Calculated properties

Calculations on the breaking of the Si-N bond by NH2O⁻(aq) in SiN_x modeled as the cluster Si(NHSiH3)3-NH2 (explicit solvation by 3 further H2O, 1 mol dm⁻³ etchant, by an associative mechanism) with ωB97M-V/C-PCM//B3LYP-D4 (remark: this method missed its lab check; a lower path may exist; ωB97M-V's Si-N barriers are far below those from measured etch rates) yield a Gibbs free energy of activation ΔG‡ at 25 °C for the greatest climb from the reactants or any previously reached minimum of 65.9 kJ/mol and a log10 of the pseudo-first-order Eyring rate constant per bond in s⁻¹ at 25 °C and 1 mol/L etchant of 1.2. Calculations on HF-induced Si–H bond rupture in Si(OH)3-H in aqueous media (explicit solvation by 3 further H2O, 1 mol dm⁻³ etchant, by an associative mechanism) with ωB97M-V/C-PCM//B3LYP-D4 (remark: this method missed its lab check) yield a Gibbs free energy of activation ΔG‡ at 25 °C for the greatest climb from the reactants or any previously reached minimum of 77.9 kJ/mol and a log10 of the pseudo-first-order Eyring rate constant per bond in s⁻¹ at 25 °C and 1 mol/L etchant of -0.9. Calculations on the aqueous Si(OH)2F-OSi(OH)3 + HF2⁻ reaction (Si–O cleavage, SiO2 cluster model) (explicit solvation by 3 further H2O, 1 mol dm⁻³ etchant, by an associative mechanism) with ωB97M-V/C-PCM//B3LYP-D4 (remark: this method missed its lab check) yield a Gibbs free energy of activation ΔG‡ at 25 °C for the greatest climb from the reactants or any previously reached minimum of 30.2 kJ/mol and a log10 of the pseudo-first-order Eyring rate constant per bond in s⁻¹ at 25 °C and 1 mol/L etchant of 7.5. Calculations on Ga–P bond oxidation in Ga(OH)2(H2O)-PH2 (GaP cluster model) by aqueous H2O2 (stepwise oxidation mechanism, 3 additional explicit waters, etchant concentration 1 mol/L) with LC-ωPBE-D3(BJ)/SMD//B3LYP-D4 (remark: this method missed its lab check; the metal has fewer neighbors than in many solids, so may react far more easily than its film; the metal may hold too few waters; ωB97M-V's barriers on metals are below measured ones) yield a Gibbs free energy of activation ΔG‡ at 25 °C for the greatest climb from the reactants or any previously reached minimum of 138.8 kJ/mol and a log10 of the pseudo-first-order Eyring rate constant per bond in s⁻¹ at 25 °C and 1 mol/L etchant of -11.5. Calculations on the aqueous cleavage of the Si-O bond of Si(OH)2-O in the ring Si(OH)2O(SiH2O) (a cluster model of strained SiO2) by acid hydrolysis with H3O⁺ (3 added explicit waters, c(etchant) = 1 mol/L, associative path instead of the lowest path located) with ωB97M-V/SMD//B3LYP-D4 (remark: this method missed its lab check; probably too high, as the hydronium must stay beside the bond) yield a Gibbs free energy of activation ΔG‡ at 25 °C for the greatest climb from the reactants or any previously reached minimum of 54.3 kJ/mol. With PBE0-D3(BJ)/SMD//B3LYP-D4, we obtain for the aqueous cleavage of the Si-Si bond of Si(OH)3-SiH3 (a cluster model of silicon) by water (3 further explicit waters, in pure water, associative path) (remark: this method missed its lab check) a Gibbs free energy of activation ΔG‡ at 25 °C for the greatest climb from the reactants or any previously reached minimum of 94.2 kJ/mol and a log10 k (Eyring, per bond, k in s⁻¹, 25 °C, pure water) of -3.7. With PBE0-D3(BJ)/SMD//B3LYP-D4, we obtain for the aqueous cleavage of the Sn-O bond of Sn(OH)3-OSn(OH)3 (a cluster model of SnO2) by HF2⁻ (no further explicit waters, etchant at 1 mol/L, an alternative to the lowest path found, a path on which the metal first binds the new group) (remark: this method missed its lab check; the metal has fewer neighbors than in many solids, so may react far more easily than its film; the metal may hold too few waters; with so few waters the separated reactants lie too high, so the etchant seems too reactive; ωB97M-V's barriers on metals are below measured ones; forms with a further bridge, which can be much lower, were left out) a Gibbs free energy of activation ΔG‡ at 25 °C for the greatest climb from the reactants or any previously reached minimum of 92.3 kJ/mol. With PBE0-D3(BJ)/SMD//B3LYP-D4, we obtain for the aqueous cleavage of the Si-H bond of Si(BH3⁻)(SiH3)(OH)-H (a cluster model of silicon with boron) by HF2⁻ (3 further explicit waters, etchant at 1 mol/L, direct path with no adduct) (remark: this method missed its lab check; continuum solvation is poor at so high a charge) a Gibbs free energy of activation ΔG‡ at 25 °C for the greatest climb from the reactants or any previously reached minimum of 100.1 kJ/mol and a log10 of the pseudo-first-order Eyring rate constant per bond in s⁻¹ at 25 °C and 1 mol/L etchant of -4.7.